Task: estimate the r²SCAN+rVV10 result for Na2Y2CuHg2 (space group I4/mmm).
Answer: formation enthalpy -0.3 eV/atom

Task: estimate the DFT (r2SCAN) result for YNi7O12 (space group Im-3).
Answer: formation enthalpy -1.4 eV/atom